{"compound": "Ru2Ir3Zn (110) surface", "space_group": "P4/mmm", "system": "3.8-Å-thick slab", "method": "r²SCAN+SOC", "work function φ [eV]": 5.15}
{"compound": "MgZrSb", "space_group": "I4/mmm", "system": "(001) surface, 22.1 Å film", "method": "DFT-r2SCAN", "work function φ [eV]": 3.49}
{"compound": "Co6Cu", "space_group": "C2/m", "system": "(001) surface, 7.3 Å film", "method": "PBEsol+SOC", "work function φ [eV]": 4.55}
{"compound": "Sc3IrRh2Sn3 (10-10) surface", "space_group": "P-62m", "system": "19.2-Å-thick slab", "method": "r²SCAN+SOC", "work function φ [eV]": 4.05}